Simulation summary

rock-salt CaS (space group Fm-3m, no. 225), (001) surface, 8.5 Å thick film by DFT (PBEsol) => specific surface energy 0.49 J/m²
ordered Mg0.5Zn0.5O (space group P3m1, no. 156) by r2SCAN meta-GGA => theoretical widest gap in the density of states around EF 2.999 eV, theoretical HOMO-LUMO gap 2.999 eV [experiment: Mg0.5Zn0.5O (alloy): band gap 4.5 eV (film, metastable solid solution)]
L12 Pd3Au by r2SCAN meta-GGA => mean atomic volume 15.5 Å³ per atom
Fe2CoPd (space group P4/mmm, no. 123), (110) surface, 5.7 Å thick film by DFT (PBE) (remark: doubtful: it includes the strain energy of another functional's geometry) => specific surface energy 1.94 J/m²
ScGa3Al2N6 (space group P3m1, no. 156) by DFT (PBE) => formation energy per atom -0.93 eV per atom
ordered Mg0.5Zn0.5Br2 (space group P2/m, no. 10), atomically thin sheet, 2L by PBE+D4 => hole conductivity effective mass (directional harmonic mean) 0.905 mₑ
WMoGe2Si2 (space group P4mm, no. 99), Va_Mo^{0}, periodic cell with 24 atoms by r2SCAN meta-GGA => density of states N(E) averaged over approximately EF ± 0.4 eV 0.194 states/eV per atom
Na3PaF8 (space group I4/mmm, no. 139), Ba_Na (site 1 of 2), 1 out of 6 by DFT (PBEsol) => substitutional energy -1.45 eV
Ca2PtZn (space group Amm2), (010) surface, 8.5 Å film by DFT (PBE) => density of states N(E) averaged over approximately EF ± 0.2 eV 0.534 states/eV per atom
ordered Sn0.5Ge0.5N (space group Ima2, no. 46), (010) surface, 3.8 Å thick film by DFT (PBEsol) => electron affinity χ 4.13 eV
orthorhombic Ta3N5, (001) surface, 15.5 Å thick film by PET-OMat-S (machine-learned potential) => specific surface energy 1.64 J/m²
ordered GeS0.5Se0.5 (space group P2_1/m, no. 11), atomically thin sheet, 3L by WC => electron effective mass m* 0.31 mₑ
VNbO4 (space group I-4m2), (100) surface, 7.8 Å film by DFT (PBEsol) => density of states N(E) averaged over approximately EF ± 0.2 eV 0.475 states/eV per atom, spin polarization P close to the Fermi level 92.24 %, highest spin magnetic moment among all atomic sites 1.810 μB
PbS, Va_S^{0} in a sheet, periodic cell with 36 atoms by DFT-LDA => distance between the outermost atomic planes 2.931 Å, mean outward displacement of first-shell atoms from the defect site -0.146 Å, maximum host-atom displacement 0.300 Å
Hf2SnGeO8 (space group Cmmm, no. 65), H_i^{0}, periodic cell with 24 atoms by r2SCAN meta-GGA => maximum host-atom displacement 0.240 Å
NiAuSn8 (space group C222, no. 21), (010) surface, 5.8 Å thick film by r2SCAN meta-GGA (remark: doubtful) => density of states N(E) averaged over approximately EF ± 0.2 eV 0.163 states/eV per atom
CaHfIrZn (space group F-43m, no. 216), (110) surface, 7.0 Å thick film by DFT (PBE) (remark: doubtful: it includes the strain energy of another functional's geometry) => specific surface energy 1.13 J/m²
PbCdTe2 (space group R3m, no. 160), atomically thin sheet, 1L nanosheet by DFT-LDA (remark: doubtful) => IP 5.35 eV
LaYO2I2 (space group Imma), sheet, 1 layer by PBE+D3(BJ) => mean distance to the closest neighbouring atom 2.647 Å, distance between the outermost atomic planes 6.161 Å, unit-cell parameter a 5.687 Å, cell parameter along the b axis 5.700 Å
ordered Ga0.625Al0.375N (space group P3m1, no. 156), Si_Ga (site 2 of 5), 1 out of 15 by DFT (PBE) => unit-cell parameter a 3.182 Å, c-axis lattice parameter 20.69 Å, average distance from the impurity site to the 4 nearest atoms 1.791 Å, per-atom volume change ΔV/V0 -0.006 %
EuB6 (space group Pm-3m, no. 221), (110) surface, 14.6 Å thick film by DFT (PBEsol) (remark: doubtful) => density of states N(E) averaged over approximately EF ± 0.2 eV 0.466 states/eV per atom, spin polarization P close to the Fermi level 71.48 %
LiAg4Cl5 (space group P-1, no. 2) by DFT (PBE) => mean atomic volume 21.2 Å³ per atom
ordered Sc0.5Al0.5N (space group P4/mmm, no. 123) by HSE06 hybrid DFT => theoretical widest gap in the density of states around EF 1.810 eV, theoretical HOMO-LUMO gap 1.810 eV
orthorhombic PtSi (space group Pnma), (010) surface, 5.4 Å film by CHGNet 0.3.0 (machine-learned potential) => specific surface energy 0.80 J/m²
yellow TlI by HSE06@PBE => theoretical energy band gap 2.52 eV [experiment: band gap 2.79 eV]
TiMoS2Se2 (space group P3m1, no. 156), Mo_i^{0}, 24-site supercell, all Δμ = 0 relative to the elemental phases by DFT-LDA (remark: doubtful: it includes the strain energy of another functional's geometry) => formation enthalpy -1.32 eV
Ca, film, in (110) orientation,, ≈14-Å-thick layer by PBE+D3 => work function 2.59 eV
PbSi2N4 (space group I-42d, no. 122), Sb_Pb, 1 out of 4 by DFT (PBE) => theoretical widest gap in the density of states around EF 0.577 eV, theoretical HOMO-LUMO gap 0.000 eV
Ba2OTe (space group C2/m, no. 12), Va_Te^{0}, +0.75% biaxial strain in the (11-20) plane of the ordered structure, 36-atom supercell, referenced to the pure elements by DFT (PBE) (remark: doubtful) => formation enthalpy 3.13 eV
NbMoS4 (space group Pmma), Bi substituting for Nb, 1 in 4 by GFN1-xTB (tight binding) (remark: doubtful: it relaxed to a cell whose proportions differ from the given one's by over 8%) => density of states N(E) averaged over approximately EF ± 0.4 eV 0.617 states/eV per atom
ordered Hf0.25Zr0.75O2 (space group P1, no. 1) by r2SCAN meta-GGA (remark: doubtful) => hole conductivity effective mass (directional harmonic mean) 2.646 mₑ
rh-In2O3, (0001) surface, 9.7 Å thick film by HSE06@PBE => electron affinity χ 4.90 eV [experiment: In2O3 (Ia-3): electron affinity 4.5 eV]